When Ge_In (site 1 of 3) in In3Sc2YN6 [Pmm2, No. 25] (substitution level 1/6) is calculated with optB86b-vdW (remark: doubtful: it includes the strain energy of another functional's geometry), the ΔE_sub is 0.9 eV.

When Cd substituting for Ag (site 1 of 2) in Ag3Sn [I4/mmm] (1 in 24) is calculated with TM (remark: doubtful: it includes the strain energy of another functional's geometry), the ΔE_sub is 0.2 eV.

We ran r2SCAN+SOC on La_Ba in ReCaBa2O6 [Fm-3m, No. 225] (substitution level 1/8) and found that its ΔE_sub is -0.3 eV.

When Au_Zr in reidite (ZrSiO4) (substitution level 1/8) is calculated with MACE-MPA-0 (machine-learned potential), the ΔE_sub is 13.0 eV.

We ran HSE06 on Si_As (next to 1 Al and 3 Ga) in ordered Ga0.625Al0.375As [P-4m2, No. 115] (substitution level 1/32) (remark: doubtful) and found that its ΔE_sub is 2.1 eV.

When Cr_Co in fluorite-type CoSi2 [Fm-3m, No. 225] (substitution level 1/8) is calculated with PET-OMat-S (machine-learned potential), the ΔE_sub is 1.9 eV.

We ran HSE06 on Al_Ti (3-fold site) in Ti8C5 [R-3m, No. 166] (substitution level 1/16) and found that its ΔE_sub is 1.1 eV.

When Al_In in In2FeY6 [P-62m, No. 189] (substitution level 1/6) is calculated with MACE-MPA-0 (machine-learned potential), the ΔE_sub is 0.4 eV.

We ran r2SCAN+D3(BJ)-ATM on As substituting for S (site 2 of 3) in Ag2CdGeS4 [Pmn21] (1 in 16) (remark: doubtful: it includes the strain energy of another functional's geometry) and found that its ΔE_sub is 1.7 eV.

When I_Br in SnCs2Br2Cl4 [I4/mmm, No. 139] (substitution level 1/8) is calculated with r²SCAN, the ΔE_sub is 0.6 eV.

We ran HSE06 on Bi_Sb (site 2 of 2) in ordered GaAs0.75Sb0.25 [Cm, No. 8] (substitution level 1/6) (remark: doubtful: it includes the strain energy of another functional's geometry) and found that its ΔE_sub is 0.7 eV.

We ran r²SCAN on Al_Zn in ZnMg2O3 [P-3m1, No. 164] (substitution level 1/4) and found that its ΔE_sub is -0.4 eV.